Simulation summary

1. Cd3Zn3S4Se2 (P3m1): HSE06@PBE computed widest band gap in the vicinity of the Fermi level 1.748 eV, computed gap between the highest occupied and lowest unoccupied levels 1.748 eV
2. orthorhombic W₂MoSi₆(100) surface (Fmmm), t_film = 9.1 Å: PET-OMat-S (machine-learned potential) surface energy σ 2.03 J m-2
3. cubic CsKS(110) surface (F4̄3m), t_film = 8.2 Å: PET-OMAD-S (machine-learned potential) surface energy σ 0.21 J m-2
4. InSn, thin film exposing the (010) face, slab thickness ca. 10 Å, Miller indices {110} referred to the underlying cubic lattice: PBEsol cell parameter a 5.761 angstrom, lattice constant b 5.786 angstrom, average nearest-neighbour interatomic distance 3.136 angstrom, thickness between the outermost atoms 7.844 angstrom